- BaHBr (space group P4/nmm): r2SCAN+rVV10 percentage change in lattice constant a for a volume change of 1% 0.26, percent change in lattice parameter c per 1% change in volume 0.49